Relaxed structures from a DFT study of an As vacancy near the interface of HfO2 on Ga-terminated GaAs(001)

They can include metastable forms and reference structures, such as a clean host or a free molecule. Learned potentials proposed many of the starting structures, and made any amorphous part.

A periodic cell (As39Ga48H2Hf38O87, charge -3), relaxed in r2SCAN:
214
Lattice="11.3358 0 0 0 11.3358 0 0.2078 -0.655 27.7449" pbc="T T T"
Ga 8.303 0.356 0.243
Ga 3.368 10.864 0.221
Ga 5.514 8.314 0.262
Ga 5.915 2.674 0.448
Ga 11.076 3.043 0.388
Ga 2.527 5.537 0.47
Ga 0.408 8.154 0.591
Ga 8.691 5.577 0.782
As 7.199 9.763 1.541
As 4.355 1.27 1.675
As 9.94 1.368 1.748
As 4.211 6.879 1.762
As 1.675 9.827 1.761
As 1.363 4.054 1.901
As 7.149 4.152 1.937
As 10.127 7.034 2.017
Ga 5.804 11.139 3.115
Ga 0.132 11.251 3.124
Ga 2.935 2.659 3.206
Ga 8.584 8.509 3.212
Ga 8.584 2.716 3.305
Ga 5.689 5.584 3.265
Ga 2.916 8.358 3.277
Ga 0.112 5.543 3.415
As 7.164 1.234 4.602
As 1.508 1.277 4.618
As 4.312 4.12 4.642
As 7.151 7.032 4.602
As 4.368 9.79 4.625
As 10.047 9.875 4.604
As 9.977 4.126 4.714
As 1.541 6.987 4.733
Ga 2.962 -0.098 6.097
Ga 8.61 -0.101 6.081
Ga 0.105 2.709 6.088
Ga 5.767 2.661 6.052
Ga 2.935 5.565 6.146
Ga 8.533 5.576 6.074
Ga 5.722 8.35 6.127
Ga 0.086 8.432 6.089
As 9.953 7.022 7.447
As 10.046 1.285 7.505
As 4.273 1.417 7.512
As 1.496 4.128 7.466
As 7.164 4.11 7.455
As 1.531 9.803 7.517
As 7.151 9.832 7.462
As 4.419 6.85 7.604
Ga 5.729 -0.027 8.849
Ga 0.075 5.58 8.809
Ga 8.592 2.709 8.894
Ga 2.944 8.318 8.929
Ga 8.507 8.379 8.902
Ga 0.154 -0.068 8.985
Ga 3.242 3.295 9.109
Ga 5.514 4.99 9.174
As 1.694 1.477 10.178
As 7.085 6.908 10.237
As 7.026 1.453 10.32
As 10.019 4.191 10.292
As 1.58 6.779 10.303
As 4.362 9.846 10.29
As 9.924 9.816 10.278
Ga 5.542 3.381 11.458
Ga 0.221 2.768 11.611
Ga 3.087 4.942 11.588
Ga 11.408 8.299 11.553
Ga 8.387 -0.122 11.727
Ga 2.992 0.04 11.682
Ga 8.599 5.67 11.689
Ga 5.751 8.368 11.702
As 10.061 1.324 12.84
As 1.534 9.736 12.835
As 4.267 6.853 12.92
As 4.46 1.564 13.042
As 7.222 4.286 13.16
As 9.981 7.051 13.158
As 1.446 4.043 13.348
As 6.989 9.801 13.305
Ga 11.148 10.876 14.018
Ga 8.624 2.651 14.214
Ga 2.803 8.232 14.282
Ga 5.576 5.526 14.455
Ga 0.248 5.828 14.501
Ga 5.988 0.423 14.581
Ga 3.277 2.979 14.64
Ga 8.652 8.533 14.634
O 7.62 1.272 14.902
O 9.79 9.973 14.947
O 1.646 6.955 15.078
O 4.311 4.395 15.338
H 3.394 9.137 15.411
O 0.536 -0.103 15.712
O 9.061 2.963 16.054
O 3.139 2.051 16.218
O 5.934 6.121 16.193
O 11.046 5.515 16.33
O 5.81 0.889 16.44
O 8.236 7.823 16.363
O 10.942 8.156 16.484
O 5.518 9.133 16.843
Hf 10.456 10.199 16.92
Hf 1.646 0.924 16.995
Hf 7.813 1.464 16.983
O 0.765 2.783 17.127
Hf 1.434 7.027 17.112
O 3.305 -0.221 17.163
O 8.735 -0.184 17.223
O 3.497 7.264 17.204
Hf 10.4 3.84 17.274
Hf 4.242 5.257 17.252
Hf 6.421 7.58 17.486
O 2.203 5.141 17.613
Hf 9.751 7.311 17.833
O 1.707 8.99 17.787
Hf 4.543 1.399 17.915
Hf 3.806 9.324 17.858
O 11.362 0.297 18.175
O 4.076 3.481 18.292
O 9.244 5.307 18.319
O 6.534 1.978 18.625
O 9.147 2.347 18.587
O 5.37 6.051 18.728
O 10.293 9.154 18.72
Hf 1.99 3.549 18.829
O 0.218 6.946 18.869
O 7.942 7.78 18.899
O 2.461 1.52 18.964
O 4.912 -0.16 19.17
O 11.257 3.836 19.199
O 5.039 8.447 19.358
Hf 0.859 8.959 19.638
Hf 10.589 1.15 19.834
O 2.715 10.058 20.042
O 2.56 7.31 20.059
Hf 9.621 4.696 20.191
Hf 7.649 2.121 20.277
O 8.83 0.454 20.43
Hf 4.531 6.745 20.523
O 2.275 4.581 20.571
O 0.206 10.742 20.653
O 7.706 4.11 20.835
Hf 7.935 8.043 20.833
Hf 4.876 9.985 20.778
Hf 2.302 0.426 21.115
O 0.792 1.867 21.06
O 9.725 2.748 21.101
O 9.263 6.527 21.12
O 5.041 4.748 21.311
O 6.778 9.688 21.281
O 6.458 6.8 21.359
O 11.156 5.084 21.541
Hf 1.453 6.391 21.478
O 0.463 8.182 21.515
O 9.254 9.391 21.622
O 3.497 2.176 21.69
O 6.72 1.15 21.796
O 4.39 8.341 21.959
O 4.146 -0.082 22.133
Hf 3.395 4.059 22.219
Hf 8.072 -0.382 22.264
Hf 11.264 3.123 22.448
Hf 6.688 4.956 22.437
O 3.223 6.208 22.436
Hf 11.075 9.86 22.616
O 1.618 10.754 22.741
Hf 10.042 6.306 23.094
O 9.896 0.177 23.165
O 1.643 3.883 23.226
Hf 4.732 1.462 23.364
O 7.982 6.254 23.356
O 0.689 6.426 23.528
O 6.383 3.046 23.563
O 9.912 4.24 23.551
O 10.114 8.322 23.73
Hf 4.155 7.637 23.845
O 0.343 1.963 24.017
O 5.568 5.632 24.053
O 7.641 10.266 24.075
O 3.924 3.407 24.182
O 4.357 9.773 24.416
O 2.995 1.109 24.484
O 2.303 8.299 24.534
O 6.034 7.993 24.578
Hf 2.422 10.389 24.691
O 5.891 0.714 24.834
O 11.515 10.227 24.774
Hf 1.932 2.912 25.077
Hf 10.562 0.708 25.151
O 3.345 6.128 25.232
O 9.144 2.154 25.305
Hf 7.131 2.35 25.338
O 9.64 6.282 25.295
Hf 7.398 6.528 25.307
Hf 6.159 9.857 25.3
Hf 1.398 6.564 25.423
O 7.763 4.388 25.516
Hf 9.858 4.249 25.583
O 0.615 4.565 25.573
Hf 9.91 8.789 25.631
Hf 4.75 4.698 25.696
O 8.001 8.347 26.114
O 0.523 1.791 26.452
O 9.572 10.67 26.459
O 5.728 3.062 26.641
O 3.089 3.87 26.643
O 11.437 7.919 26.553
O 2.502 10.635 26.603
O 5.854 6.228 26.697
O 7.308 0.922 27.193
O 5.082 9.254 27.161
H 8.255 5.892 27.467
O 1.761 6.283 27.515
O 10.041 3.723 27.576

A periodic cell (As39Ga48H2Hf38O87, charge -2, net moment 1 μB), relaxed in r2SCAN:
214
Lattice="11.3358 0 0 0 11.3358 0 0.2078 -0.655 27.7449" pbc="T T T"
Ga 3.374 10.866 0.227
Ga 8.305 0.358 0.252
Ga 5.515 8.314 0.263
Ga 11.073 3.048 0.392
Ga 5.921 2.677 0.455
Ga 2.526 5.543 0.475
Ga 0.409 8.158 0.596
Ga 8.695 5.58 0.788
As 7.195 9.768 1.555
As 4.36 1.272 1.686
As 9.939 1.375 1.762
As 4.208 6.892 1.775
As 1.678 9.831 1.773
As 1.362 4.059 1.909
As 7.155 4.156 1.949
As 10.132 7.035 2.028
Ga 5.803 11.145 3.132
Ga 0.135 11.259 3.125
Ga 2.94 2.667 3.203
Ga 8.585 8.511 3.211
Ga 8.583 2.72 3.321
Ga 5.687 5.59 3.263
Ga 2.919 8.373 3.295
Ga 0.118 5.548 3.426
As 1.518 1.287 4.622
As 7.15 1.251 4.627
As 4.314 4.126 4.65
As 7.144 7.034 4.606
As 10.047 9.881 4.602
As 9.982 4.13 4.734
As 4.365 9.807 4.665
As 1.556 6.982 4.751
Ga 2.964 -0.055 6.13
Ga 8.605 -0.099 6.069
Ga 0.123 2.708 6.089
Ga 5.751 2.683 6.08
Ga 8.521 5.584 6.072
Ga 5.72 8.338 6.142
Ga 0.091 8.439 6.071
Ga 2.957 5.562 6.165
As 9.941 7.039 7.423
As 10.058 1.279 7.485
As 1.495 4.146 7.489
As 7.17 4.114 7.486
As 1.535 9.806 7.508
As 7.141 9.841 7.456
As 4.264 1.481 7.588
As 4.433 6.825 7.653
Ga 5.72 -0.03 8.845
Ga 11.366 5.594 8.781
Ga 8.632 2.704 8.872
Ga 2.952 8.336 8.914
Ga 8.515 8.4 8.875
Ga 0.135 -0.092 8.956
Ga 3.074 3.281 9.249
Ga 5.661 5.062 9.281
As 1.634 1.421 10.212
As 1.492 6.859 10.249
As 7.127 1.37 10.285
As 10.021 4.191 10.288
As 7.14 6.947 10.27
As 4.362 9.847 10.289
As 9.918 9.819 10.275
Ga 5.79 3.218 11.379
Ga 2.846 5.051 11.433
Ga 0.18 2.746 11.619
Ga 11.379 8.336 11.565
Ga 2.999 0.028 11.689
Ga 8.636 5.674 11.707
Ga 5.732 8.364 11.703
Ga 8.404 -0.168 11.753
As 4.242 6.756 12.799
As 1.546 9.726 12.843
As 10.057 1.298 12.859
As 4.48 1.609 12.975
As 7.245 4.284 13.153
As 9.988 7.067 13.172
As 1.434 4.049 13.302
As 6.963 9.789 13.32
Ga 11.158 10.855 14.033
Ga 8.636 2.642 14.222
Ga 2.828 8.163 14.217
Ga 5.544 5.508 14.421
Ga 0.253 5.833 14.502
Ga 5.984 0.449 14.566
Ga 3.275 2.99 14.599
Ga 8.642 8.534 14.653
O 7.621 1.268 14.895
O 9.781 9.971 14.948
O 1.66 6.947 15.07
O 4.292 4.397 15.316
H 3.576 9.037 15.26
O 0.535 -0.116 15.716
O 3.123 2.023 16.142
O 9.059 2.961 16.052
O 5.896 6.159 16.14
O 11.049 5.5 16.306
O 5.797 0.905 16.416
O 8.227 7.819 16.364
O 10.936 8.153 16.483
O 5.508 9.152 16.869
Hf 10.452 10.201 16.931
Hf 1.646 0.93 16.984
Hf 7.809 1.463 16.986
O 3.305 -0.225 17.144
O 0.775 2.793 17.111
Hf 1.433 7.044 17.113
O 8.725 -0.188 17.218
Hf 4.228 5.271 17.235
O 3.491 7.289 17.207
Hf 10.403 3.837 17.273
Hf 6.404 7.585 17.481
O 2.199 5.156 17.614
Hf 9.744 7.314 17.842
O 1.702 9.006 17.786
Hf 4.539 1.388 17.909
Hf 3.801 9.346 17.905
O 11.353 0.31 18.168
O 4.068 3.475 18.245
O 9.253 5.308 18.316
O 6.526 1.955 18.626
O 9.139 2.347 18.582
O 5.364 6.046 18.707
O 10.289 9.156 18.725
Hf 1.991 3.555 18.825
O 2.468 1.525 18.939
O 0.218 6.95 18.86
O 7.931 7.78 18.895
O 4.899 -0.184 19.154
O 11.258 3.826 19.194
O 5.049 8.439 19.375
Hf 0.859 8.956 19.645
Hf 10.591 1.151 19.837
O 2.718 10.054 20.039
O 2.556 7.313 20.061
Hf 9.621 4.693 20.192
Hf 7.647 2.116 20.278
O 8.832 0.452 20.43
Hf 4.53 6.74 20.523
O 2.283 4.581 20.567
O 0.212 10.741 20.653
O 7.707 4.106 20.834
Hf 7.933 8.04 20.831
Hf 4.884 9.981 20.795
Hf 2.298 0.418 21.127
O 0.799 1.867 21.058
O 9.728 2.745 21.099
O 9.263 6.525 21.115
O 5.042 4.743 21.308
O 6.782 9.686 21.291
O 6.457 6.795 21.356
O 11.158 5.081 21.537
Hf 1.455 6.387 21.484
O 0.46 8.176 21.518
O 9.255 9.387 21.624
O 3.494 2.17 21.695
O 6.721 1.146 21.796
O 4.388 8.339 21.961
O 4.147 -0.083 22.138
Hf 3.397 4.054 22.222
Hf 8.078 -0.382 22.268
Hf 6.687 4.953 22.438
O 3.227 6.206 22.436
Hf 11.265 3.12 22.451
Hf 11.074 9.855 22.622
O 1.62 10.747 22.746
Hf 10.041 6.308 23.093
O 9.901 0.177 23.165
O 1.643 3.884 23.225
Hf 4.729 1.459 23.376
O 7.982 6.253 23.354
O 0.689 6.424 23.53
O 6.379 3.043 23.569
O 9.915 4.241 23.552
O 10.114 8.321 23.736
Hf 4.154 7.636 23.85
O 0.344 1.964 24.023
O 5.569 5.63 24.056
O 7.644 10.269 24.08
O 3.921 3.405 24.189
O 4.355 9.772 24.422
O 2.993 1.106 24.492
O 2.301 8.297 24.539
O 6.034 7.993 24.578
Hf 2.421 10.386 24.703
O 5.891 0.713 24.844
O 11.513 10.227 24.78
Hf 1.93 2.915 25.082
Hf 10.562 0.708 25.156
O 3.344 6.127 25.235
O 9.143 2.154 25.309
Hf 7.131 2.35 25.343
O 9.637 6.283 25.297
Hf 7.397 6.528 25.305
Hf 6.161 9.856 25.302
Hf 1.398 6.565 25.426
O 7.762 4.39 25.521
Hf 9.857 4.25 25.584
O 0.616 4.565 25.578
Hf 9.907 8.789 25.638
Hf 4.751 4.697 25.7
O 7.995 8.348 26.121
O 0.521 1.792 26.46
O 9.574 10.671 26.471
O 11.432 7.92 26.563
O 2.501 10.63 26.616
O 5.731 3.063 26.651
O 3.092 3.874 26.655
O 5.854 6.23 26.704
O 7.313 0.925 27.206
O 5.085 9.257 27.17
H 8.253 5.899 27.483
O 1.763 6.29 27.522
O 10.04 3.727 27.581

A periodic cell (As39Ga48H2Hf38O87, charge -2, net moment 1 μB), relaxed in r2SCAN:
214
Lattice="11.3358 0 0 0 11.3358 0 0.2078 -0.655 27.7449" pbc="T T T"
Ga 8.314 0.344 0.244
Ga 3.378 10.847 0.222
Ga 5.527 8.304 0.255
Ga 5.931 2.665 0.444
Ga 11.086 3.032 0.385
Ga 2.54 5.519 0.462
Ga 0.424 8.138 0.591
Ga 8.708 5.562 0.794
As 7.214 9.757 1.548
As 4.367 1.263 1.672
As 9.956 1.351 1.753
As 4.236 6.849 1.757
As 1.695 9.799 1.775
As 1.377 4.041 1.904
As 7.178 4.125 1.95
As 10.154 7.016 2.029
Ga 0.144 11.227 3.112
Ga 5.824 11.15 3.104
Ga 2.946 2.639 3.193
Ga 8.609 8.499 3.2
Ga 8.612 2.693 3.315
Ga 5.72 5.567 3.255
Ga 2.937 8.305 3.265
Ga 0.139 5.526 3.419
As 7.172 1.241 4.626
As 1.519 1.257 4.609
As 4.329 4.105 4.633
As 7.191 7.005 4.595
As 4.392 9.759 4.583
As 10.067 9.856 4.607
As 10.014 4.103 4.729
As 1.577 6.942 4.761
Ga 2.949 11.155 6.023
Ga 8.63 -0.109 6.069
Ga 0.132 2.679 6.098
Ga 5.772 2.696 6.065
Ga 8.573 5.56 6.073
Ga 0.107 8.399 6.077
Ga 5.776 8.367 6.069
Ga 2.983 5.511 6.164
As 4.359 1.235 7.419
As 7.2 9.792 7.441
As 10.035 1.29 7.505
As 1.565 4.059 7.519
As 7.195 4.128 7.493
As 10.018 6.97 7.461
As 1.529 9.786 7.507
As 4.426 6.93 7.554
Ga 0.088 -0.135 8.949
Ga 5.831 -0.088 8.889
Ga 3.016 2.617 8.946
Ga 0.098 5.506 8.86
Ga 2.97 8.369 8.945
Ga 8.601 8.398 8.874
Ga 8.571 2.664 8.958
Ga 5.853 5.522 9.066
As 1.547 1.272 10.299
As 10 4.177 10.318
As 1.54 6.862 10.291
As 9.924 9.825 10.307
As 4.364 9.869 10.31
As 7.001 1.437 10.367
Ga 4.356 4.078 10.351
As 7.246 7.052 10.355
Ga 0.199 2.792 11.645
Ga 11.365 8.316 11.605
Ga 8.402 -0.074 11.733
Ga 5.761 8.462 11.742
Ga 3.03 0.011 11.82
Ga 8.572 5.58 11.811
Ga 2.903 5.485 11.887
As 10.051 1.375 12.901
As 4.515 1.653 12.929
As 1.51 9.721 12.878
As 7.022 4.13 12.974
As 4.364 7.017 13.12
As 9.959 7.042 13.185
As 1.464 4.091 13.345
As 7.014 9.859 13.322
Ga 11.13 10.902 14.042
Ga 8.532 2.732 14.205
Ga 2.769 8.314 14.404
Ga 5.956 0.504 14.544
Ga 5.675 5.453 14.481
Ga 0.238 5.865 14.542
Ga 3.336 2.959 14.615
Ga 8.638 8.548 14.661
O 7.619 1.28 14.889
O 9.79 9.971 14.956
O 1.654 6.964 15.106
O 4.319 4.4 15.327
H 3.297 9.251 15.527
O 0.536 -0.107 15.724
O 9.012 3.011 16.048
O 3.123 2.065 16.2
O 5.978 6.078 16.22
O 11.043 5.513 16.338
O 5.79 0.925 16.414
O 8.239 7.829 16.374
O 10.95 8.157 16.5
O 5.524 9.117 16.823
Hf 10.452 10.204 16.937
Hf 1.641 0.938 16.997
Hf 7.803 1.473 16.969
O 0.747 2.788 17.121
O 3.301 -0.206 17.162
O 8.733 -0.172 17.215
Hf 4.248 5.249 17.25
Hf 1.445 7.026 17.152
O 3.512 7.258 17.194
Hf 10.377 3.834 17.281
Hf 6.419 7.568 17.499
O 2.207 5.14 17.619
Hf 9.754 7.316 17.847
O 1.724 8.985 17.81
Hf 3.822 9.338 17.842
Hf 4.538 1.402 17.913
O 11.362 0.298 18.183
O 4.076 3.478 18.29
O 9.245 5.314 18.327
O 6.532 1.967 18.622
O 9.147 2.35 18.578
O 5.365 6.044 18.735
O 10.296 9.159 18.733
Hf 1.983 3.552 18.834
O 0.218 6.946 18.888
O 7.94 7.784 18.905
O 2.457 1.528 18.96
O 4.912 -0.179 19.145
O 11.253 3.833 19.203
O 5.038 8.445 19.351
Hf 0.867 8.971 19.654
Hf 10.593 1.159 19.839
O 2.56 7.311 20.06
O 2.714 10.067 20.063
Hf 9.623 4.702 20.198
Hf 7.648 2.124 20.271
O 8.833 0.461 20.431
Hf 4.531 6.746 20.522
O 2.275 4.582 20.574
O 0.208 10.751 20.667
O 7.706 4.113 20.83
Hf 7.935 8.048 20.839
Hf 4.872 9.985 20.773
Hf 2.298 0.428 21.135
O 0.794 1.875 21.067
O 9.725 2.753 21.105
O 9.267 6.533 21.125
O 5.041 4.748 21.314
O 6.778 9.695 21.277
O 6.459 6.803 21.362
O 11.158 5.086 21.55
Hf 1.455 6.394 21.481
O 0.468 8.187 21.527
O 9.255 9.396 21.627
O 3.498 2.175 21.698
O 6.719 1.159 21.796
O 4.393 8.344 21.959
O 4.154 -0.08 22.135
Hf 3.395 4.059 22.22
Hf 8.072 -0.377 22.26
Hf 6.691 4.96 22.43
O 3.224 6.21 22.439
Hf 11.264 3.125 22.455
Hf 11.074 9.861 22.625
O 1.619 10.755 22.759
Hf 10.046 6.309 23.097
O 9.895 0.18 23.173
O 1.646 3.882 23.235
Hf 4.74 1.461 23.365
O 7.988 6.253 23.356
O 0.692 6.428 23.537
O 6.393 3.052 23.571
O 9.916 4.244 23.563
O 10.11 8.321 23.736
Hf 4.162 7.639 23.844
O 0.345 1.962 24.025
O 5.577 5.635 24.055
O 7.64 10.269 24.071
O 3.932 3.404 24.183
O 4.361 9.777 24.425
O 3.002 1.106 24.493
O 2.312 8.296 24.543
O 6.04 7.997 24.58
Hf 2.427 10.386 24.702
O 5.899 0.72 24.84
O 11.514 10.219 24.784
Hf 1.939 2.904 25.077
Hf 10.563 0.703 25.151
O 3.356 6.121 25.236
O 9.151 2.155 25.32
Hf 7.14 2.354 25.335
O 9.639 6.29 25.308
Hf 7.402 6.532 25.301
Hf 6.169 9.861 25.299
Hf 1.411 6.558 25.424
O 7.769 4.394 25.529
Hf 9.864 4.254 25.59
O 0.621 4.564 25.586
Hf 9.918 8.776 25.639
Hf 4.762 4.692 25.689
O 8.001 8.351 26.123
O 0.533 1.78 26.459
O 9.581 10.661 26.468
O 3.104 3.859 26.646
O 11.448 7.908 26.565
O 2.5 10.623 26.62
O 5.743 3.059 26.653
O 5.865 6.226 26.701
O 7.313 0.901 27.204
O 5.091 9.246 27.175
H 8.259 5.889 27.505
O 1.785 6.277 27.525
O 10.053 3.715 27.587

A periodic cell (As39Ga48H2Hf38O87, charge -2, net moment 1 μB), relaxed in r2SCAN:
214
Lattice="11.3358 0 0 0 11.3358 0 0.2078 -0.655 27.7449" pbc="T T T"
Ga 3.365 10.889 0.215
Ga 8.303 0.388 0.251
Ga 5.513 8.335 0.257
Ga 5.917 2.714 0.449
Ga 11.064 3.074 0.39
Ga 2.518 5.565 0.466
Ga 0.406 8.186 0.584
Ga 8.686 5.611 0.776
As 7.183 9.814 1.553
As 4.337 1.324 1.658
As 9.927 1.408 1.767
As 4.201 6.918 1.768
As 1.665 9.861 1.765
As 1.343 4.099 1.909
As 7.15 4.191 1.945
As 10.121 7.074 2.013
Ga 0.122 -0.048 3.118
Ga 5.79 11.226 3.1
Ga 2.919 2.704 3.191
Ga 8.584 8.557 3.193
Ga 8.576 2.761 3.321
Ga 5.688 5.632 3.254
Ga 2.909 8.399 3.279
Ga 0.098 5.591 3.418
As 1.488 1.335 4.612
As 7.133 1.311 4.637
As 4.308 4.16 4.632
As 7.151 7.08 4.585
As 4.343 9.896 4.599
As 10.033 9.92 4.602
As 9.967 4.175 4.738
As 1.544 7.012 4.744
Ga 5.738 8.477 6.029
Ga 2.92 -0.032 6.091
Ga 8.599 -0.04 6.067
Ga 0.098 2.752 6.097
Ga 5.738 2.758 6.094
Ga 2.954 5.581 6.143
Ga 8.511 5.627 6.079
Ga 0.08 8.471 6.063
As 9.972 7.042 7.422
As 7.153 9.881 7.443
As 10 1.358 7.513
As 1.508 4.158 7.498
As 7.117 4.216 7.531
As 4.375 7.064 7.472
As 1.491 9.873 7.491
As 4.281 1.44 7.551
Ga 0.086 5.637 8.838
Ga 8.583 8.466 8.838
Ga 5.709 -0.059 8.881
Ga 8.58 2.787 8.943
Ga 2.851 8.378 8.919
Ga 0.075 -0.064 8.953
Ga 5.72 5.67 9.017
Ga 2.954 2.94 9.13
As 1.559 1.333 10.31
As 7.104 1.349 10.321
As 10.064 4.188 10.313
As 1.614 6.786 10.294
As 7.26 7.082 10.298
As 4.361 9.796 10.296
As 9.944 9.822 10.29
Ga 4.242 4.593 10.624
Ga 11.415 8.248 11.515
Ga 2.974 -0.1 11.718
Ga 0.233 2.797 11.736
Ga 8.631 5.618 11.704
Ga 8.417 -0.203 11.785
Ga 5.713 2.787 11.789
Ga 5.702 8.301 11.768
As 4.233 6.503 12.6
As 10.082 1.264 12.869
As 1.536 9.618 12.869
As 4.35 1.351 13.226
As 1.593 4.131 13.226
As 7.238 4.21 13.164
As 10.015 6.993 13.167
As 6.987 9.727 13.339
Ga 11.175 10.809 14.045
Ga 2.864 7.948 14.077
Ga 8.644 2.573 14.242
Ga 5.504 5.468 14.398
Ga 0.285 5.705 14.49
Ga 8.692 8.47 14.639
Ga 5.994 0.287 14.687
Ga 3.171 2.981 14.679
O 7.574 1.249 14.929
H 3.865 8.707 14.986
O 9.783 9.944 14.951
O 1.66 6.89 15.06
O 4.301 4.343 15.349
O 0.542 -0.138 15.728
O 9.06 2.925 16.063
O 5.85 6.177 16.104
O 3.135 2.021 16.249
O 11.042 5.479 16.318
O 8.222 7.785 16.351
O 5.817 0.809 16.506
O 10.921 8.131 16.481
O 5.469 9.152 16.893
Hf 10.45 10.178 16.935
Hf 1.643 0.892 17.02
Hf 7.807 1.442 17.017
O 0.766 2.759 17.138
Hf 1.41 7.031 17.091
O 3.305 -0.257 17.18
O 8.727 -0.209 17.23
Hf 4.217 5.266 17.237
O 3.46 7.299 17.216
Hf 10.401 3.816 17.278
Hf 6.396 7.582 17.451
O 2.191 5.145 17.604
Hf 9.73 7.288 17.839
O 1.667 9.003 17.78
Hf 4.534 1.388 17.945
Hf 3.765 9.312 17.959
O 11.345 0.284 18.185
O 4.068 3.489 18.286
O 9.237 5.287 18.316
O 6.526 1.979 18.645
O 9.139 2.328 18.599
O 5.361 6.066 18.693
O 10.268 9.133 18.727
Hf 1.989 3.546 18.822
O 0.208 6.935 18.86
O 7.917 7.771 18.88
O 2.46 1.509 18.978
O 4.885 -0.136 19.235
O 11.254 3.826 19.201
O 5.05 8.452 19.404
Hf 0.835 8.944 19.643
Hf 10.582 1.14 19.849
O 2.71 10.037 20.033
O 2.559 7.308 20.057
Hf 9.619 4.689 20.194
Hf 7.641 2.116 20.298
O 8.822 0.447 20.446
Hf 4.532 6.744 20.527
O 2.273 4.573 20.569
O 0.201 10.728 20.654
O 7.706 4.106 20.845
Hf 7.933 8.044 20.816
Hf 4.89 9.985 20.826
Hf 2.308 0.421 21.109
O 0.79 1.852 21.073
O 9.724 2.744 21.107
O 9.256 6.528 21.11
O 5.043 4.75 21.307
O 6.783 9.678 21.319
O 6.462 6.799 21.353
O 11.154 5.085 21.538
Hf 1.456 6.384 21.481
O 0.452 8.168 21.519
O 9.253 9.386 21.628
O 3.504 2.169 21.692
O 6.714 1.139 21.817
O 4.384 8.333 21.974
O 4.129 -0.09 22.167
Hf 3.397 4.054 22.214
Hf 8.081 -0.386 22.285
Hf 11.266 3.124 22.45
Hf 6.688 4.963 22.438
O 3.225 6.203 22.437
Hf 11.077 9.858 22.621
O 1.615 10.753 22.74
Hf 10.04 6.317 23.087
O 9.906 0.184 23.165
O 1.645 3.887 23.224
Hf 4.728 1.465 23.377
O 7.983 6.26 23.359
O 9.913 4.249 23.548
O 0.687 6.424 23.528
O 6.381 3.057 23.568
O 10.117 8.325 23.74
Hf 4.157 7.636 23.857
O 0.342 1.978 24.031
O 5.565 5.645 24.055
O 7.669 10.274 24.109
O 3.921 3.415 24.189
O 4.356 9.772 24.431
O 2.992 1.117 24.497
O 2.297 8.304 24.531
O 6.042 8.003 24.579
Hf 2.422 10.395 24.687
O 5.895 0.719 24.844
O 11.511 10.237 24.781
Hf 1.932 2.926 25.081
Hf 10.564 0.717 25.156
O 3.336 6.135 25.237
O 9.143 2.163 25.305
Hf 7.132 2.363 25.339
O 9.638 6.288 25.298
Hf 7.401 6.535 25.31
Hf 6.163 9.862 25.307
Hf 1.39 6.582 25.419
O 7.765 4.4 25.526
Hf 9.863 4.258 25.576
O 0.618 4.576 25.58
Hf 9.898 8.809 25.636
Hf 4.747 4.709 25.695
O 7.995 8.354 26.135
O 0.515 1.808 26.468
O 9.576 10.689 26.48
O 5.728 3.082 26.642
O 11.425 7.937 26.555
O 2.488 10.636 26.605
O 3.091 3.886 26.659
O 5.848 6.246 26.704
O 7.313 0.958 27.212
O 5.083 9.28 27.172
H 8.235 5.932 27.48
O 1.762 6.316 27.518
O 10.031 3.752 27.582
